1. AlCu2Mo (P2/m, #10), lattice parameters set to TiCu2Al values: r2SCAN density of states N(E) averaged over approximately E_F ± 0.2 eV 0.500 states/eV per atom, direction-averaged Drude plasma frequency 4.429 eV, directionally averaged resistivity–mean free path product 12.48 10⁻¹⁶ Ω m²